DFT results

EuNi2Ga3 (Cmcm) / r²SCAN / elastic stiffness constant C11 130 GPa / elastic stiffness constant C12 79.3 GPa / elastic stiffness constant C13 57.2 GPa / elastic stiffness constant C22 174 GPa / elastic stiffness constant C23 69.6 GPa / elastic stiffness constant C33 193 GPa
CsC4O2N2H3S (#12) / r²SCAN / elastic stiffness constant C11 15.3 GPa / elastic stiffness constant C12 6.6 GPa / elastic stiffness constant C13 9.3 GPa / elastic stiffness constant C22 75.1 GPa / elastic stiffness constant C23 12.7 GPa / elastic stiffness constant C33 31.3 GPa
Pd-Au compound Pd4Au5 (#139) / r²SCAN / elastic stiffness constant C11 229 GPa / elastic stiffness constant C12 122 GPa / elastic stiffness constant C13 154 GPa / elastic stiffness constant C33 199 GPa / elastic stiffness constant C44 62.1 GPa / elastic stiffness constant C66 24.4 GPa
Y6AsP5 (C2/m) / r²SCAN / elastic stiffness constant C44 74.8 GPa / elastic stiffness constant C55 74.5 GPa / elastic stiffness constant C66 62.4 GPa / elastic stiffness constant C15 -17.1 GPa / elastic stiffness constant C25 17.1 GPa / elastic stiffness constant C35 0.0 GPa
Ti3PdAl2C (titanium palladium aluminum carbide) (#227) / r²SCAN / elastic stiffness constant C11 268 GPa / elastic stiffness constant C12 116 GPa / elastic stiffness constant C44 103 GPa
C5H6N2S (#15) / r2SCAN+rVV10 / elastic stiffness constant C11 30.8 GPa / elastic stiffness constant C12 9.5 GPa / elastic stiffness constant C13 8.3 GPa / elastic stiffness constant C22 16.7 GPa / elastic stiffness constant C23 5.6 GPa / elastic stiffness constant C33 37.3 GPa
CoSbSe3 (#62) / r2SCAN+rVV10 / elastic stiffness constant C11 64.4 GPa / elastic stiffness constant C12 37.3 GPa / elastic stiffness constant C13 32.4 GPa / elastic stiffness constant C22 142 GPa / elastic stiffness constant C23 26.8 GPa / elastic stiffness constant C33 73.3 GPa
Sr3As2 (strontium arsenide) (#62) / r2SCAN+rVV10 / elastic stiffness constant C11 62.9 GPa / elastic stiffness constant C12 28.2 GPa / elastic stiffness constant C13 22.8 GPa / elastic stiffness constant C22 79.7 GPa / elastic stiffness constant C23 23.3 GPa / elastic stiffness constant C33 64.2 GPa
VO2F (#62) / r2SCAN+rVV10 / elastic stiffness constant C11 46.0 GPa / elastic stiffness constant C12 34.6 GPa / elastic stiffness constant C13 11.8 GPa / elastic stiffness constant C22 208 GPa / elastic stiffness constant C23 21.0 GPa / elastic stiffness constant C33 40.9 GPa
alpha-MoHg2O4 / r2SCAN+rVV10 / elastic stiffness constant C11 98.8 GPa / elastic stiffness constant C12 44.1 GPa / elastic stiffness constant C13 96.0 GPa / elastic stiffness constant C22 65.6 GPa / elastic stiffness constant C23 56.4 GPa / elastic stiffness constant C33 183 GPa
Ti4GaAl5 (P4/m) / r²SCAN / elastic stiffness constant C11 220 GPa / elastic stiffness constant C12 64.1 GPa / elastic stiffness constant C13 79.3 GPa / elastic stiffness constant C33 193 GPa / elastic stiffness constant C44 119 GPa / elastic stiffness constant C66 74.4 GPa
Ba4Ti11O26 (barium titanium oxide) (#1) / r²SCAN / elastic stiffness constant C11 261 GPa / elastic stiffness constant C12 98.5 GPa / elastic stiffness constant C13 80.5 GPa / elastic stiffness constant C22 153 GPa / elastic stiffness constant C23 66.9 GPa / elastic stiffness constant C33 203 GPa
GdCl3 (P63/m) / r²SCAN / elastic stiffness constant C11 52.0 GPa / elastic stiffness constant C12 18.5 GPa / elastic stiffness constant C13 40.5 GPa / elastic stiffness constant C33 80.6 GPa / elastic stiffness constant C44 33.6 GPa
Nb-Ir-Zn compound Nb3Ir4Zn (#123) / r²SCAN / elastic stiffness constant C11 383 GPa / elastic stiffness constant C12 170 GPa / elastic stiffness constant C13 210 GPa / elastic stiffness constant C33 368 GPa / elastic stiffness constant C44 128 GPa / elastic stiffness constant C66 71.8 GPa
Ca2Rh3O8 (calcium rhodium oxide) (#12) / r²SCAN / elastic stiffness constant C44 52.8 GPa / elastic stiffness constant C55 52.3 GPa / elastic stiffness constant C66 25.8 GPa / elastic stiffness constant C15 -4.9 GPa / elastic stiffness constant C25 -0.4 GPa / elastic stiffness constant C35 -7.8 GPa
La2ScTiS6 (lanthanum scandium titanium sulfide) (#14) / r²SCAN / elastic stiffness constant C11 102 GPa / elastic stiffness constant C12 67.0 GPa / elastic stiffness constant C13 50.5 GPa / elastic stiffness constant C22 141 GPa / elastic stiffness constant C23 59.6 GPa / elastic stiffness constant C33 144 GPa